clean Si(100)-p(2×2) asymmetric-dimer surface after addition of 13.5 F/nm², one impact of a neutral 15 eV Ar atom, incident along the normal, aimed at a point 0.1 Å from the highest atom, which is F, on a line that passes 0.10 Å from F 1.0 Å above the top and 1.01 Å from Si 0.2 Å below the top, slab at 0 K | r²SCAN molecular dynamics (remark: the total energy wasn't well conserved; one trajectory, not a mean) | kinetic energy of the atoms that stay (at the run's end, after 534 fs) 2.19 eV | gain in potential energy (at the run's end, after 534 fs) 5.91 eV | energy carried off by the damping that stands for the surrounding solid (at the run's end, after 534 fs) 6.66 eV
indium zinc oxide (amorphous, 1 In per 5 Zn), In atom (bonded to 6 O at 2.10 to 2.30 Å), defect-free quenched configuration #3 | r2SCAN (remark: such values missed their lab check, which had only other elements; a learned potential made the glass) | quadrupole coupling C_Q of ¹¹⁵In 122 MHz | field-gradient asymmetry η 0.76
reaction Ni(PF3)4* → Ni(PF3)3* + PF3* on Ni/Si-terminated NiSi(111) precovered with 2.6 N(CH3)2 per nm², 1.54 nm² of surface per periodic cell | harmonic transition-state theory on RPBE//rev-vdW-DF2 (remark: no saddle was found on the path; may be too fast, as any rise to the separated fragments isn't counted) | log10 of the reaction probability per collision from the gas (300 °C, if the layer doesn't block it) -19.9
non-crystalline In2O3, O atom (bonded to 3 In; 2.86 Å from the defect) at interstitial H (charge -1; as H on metal; nearest metals In at 1.8 Å, In at 2.0 Å, In at 3.1 Å, In at 3.2 Å and In at 3.2 Å) | r2SCAN (remark: such values missed their lab check; a learned potential made the glass; usually not the lowest form at this charge) | quadrupole coupling C_Q of ¹⁷O 5.55 MHz | field-gradient asymmetry η 0.22
supported 2-atom Ni cluster on adsorbate-free C54-TiSi2(001), putative global minimum, including any reaction with the surface | r²SCAN+rVV10 (remark: it reacts with the surface, and a lower structure may well be missing; the thin slab distorts; the surface is metastable, as it has a lower form) | shortest Ni-Ni distance within the cluster 2.39 Å | shortest distance to a surface Si atom 2.10 Å | net Bader charge on the cluster -1.76 e | net Hirshfeld spin moment on the cluster 0.0 μB | adhesion energy against the free cluster frozen in this shape (positive if bound) 9.48 eV
one C atom on free-standing monolayer 1H-MoS2 with one S vacancy in the upper face | r²SCAN+rVV10 (remark: bonds of the sheet break open; new bonds form within the sheet; a lower site may be missing; only between two bound sites, not for getting free) | zero-point correction to the barrier to pass through the sheet from where it lands (from above) -0.02 eV
monoclinic hafnium oxide, Pd-on-Hf substitution, charge -1, spin 1/2, about C1 symmetry, nucleus: O with 2 Hf at 1.99 to 2.06 Å and 1 Pd at 2.22 Å, 2.22 Å from the atom with the most spin | DD-PBE0 on HSE06 geometries | isotropic ¹⁷O hyperfine coupling a -92.3 MHz | axial ¹⁷O hyperfine coupling b (A∥ = a + 2b) -20.9 MHz | quadrupole coupling eQVzz/h of ¹⁷O -3.00 MHz | net spin on the atom (in its Voronoi cell) 0.131 electrons
a 5-atom Re cluster on Rh(111), lowest heaped or upright form | PBEsol | shortest Re-Re distance within the cluster 2.45 Å | shortest distance to a surface Rh atom 2.46 Å | net Bader charge on the cluster 1.10 e | net Hirshfeld spin moment on the cluster 0.0 μB | adhesion energy against the free cluster frozen in this shape (positive if bound) 15.65 eV
a-InGaZnO (In:Ga:Zn = 3:1:1), In atom (with a share of the trapped electrons; neighbours O at 2.18, 2.19, 2.29 and 2.58 Å; nearest metal Zn at 2.72 Å; 2.22 Å from the defect) at an O vacancy holding one H (charge -1; as H on metal; the missing O was bonded to 2 In and 2 Zn; nearest metals Zn at 1.9 Å, In at 2.2 Å, In at 2.3 Å, Zn at 2.3 Å and Zn at 3.0 Å) | r2SCAN (remark: a learned potential made the glass; it may ionize in a larger cell; metals trap two of the electrons, and in HSE06 such forms are almost never as stable as charge +1) | gain of s electrons in the atom's sphere (relative to the same atom without the defect) 0.21
hydroxylated rutile SnO2(110) with 4.7 terminal and 4.7 bridging OH groups per nm², reaction O-Ga(NMe2)2* + H2O → O-Ga(NMe2)(OH)* + HNMe2 (co-reactant's ligand exchange; following O-H* + Ga(NMe2)3 → O-Ga(NMe2)2* + HNMe2; the grafted Ga is bonded to one O and one OH of the surface), cell cross-section 1.29 nm² parallel to the surface | rev-vdW-DF2//r²SCAN+rVV10 (remark: not checked against measurements; other bonds change too; sensitive to the slab's thickness; the reference surface relaxed to a lower form; the starting surface has a lower form; the surface rearranged as it relaxed) | reaction energy (from the separated reactants to the separated products) 1.10 eV | reaction energy (from the separated reactants to the separated products, at the best site found) -0.11 eV | reaction energy (from the separated reactants to the adsorbed products, before desorption) -0.72 eV
MoCpN(CO) adsorbed on Mo(110) precovered with 10.7 O per nm², 1.12 nm² of surface per periodic cell | rev-vdW-DF2 (remark: the layer rearranges into a higher form than its reference, and a lower one may exist; the layer has a lower arrangement that the search missed) | shortest bond from adsorbate Mo to surface Mo 2.77 Å | shortest bond from adsorbate C to surface Mo 2.23 Å | shortest bond from adsorbate O to surface Mo 2.18 Å | shortest bond from adsorbate N to surface Mo 1.96 Å | longest Mo-C bond length within the adsorbate 2.36 Å | longest C-C bond length within the adsorbate 1.43 Å
triniobium aluminide in Pm-3n, cubic, freestanding [100]-oriented nanowire, 0.59 nm in diameter,, modeled as a periodic Al2Nb6 cell of 8 atoms | PBEsol + non-self-consistent spin-orbit coupling on rescaled r²SCAN geometries (remark: functionals differ widely on its moments; run without spin, though it may be magnetic) | density of states at the Fermi level 1.39 states/(eV atom)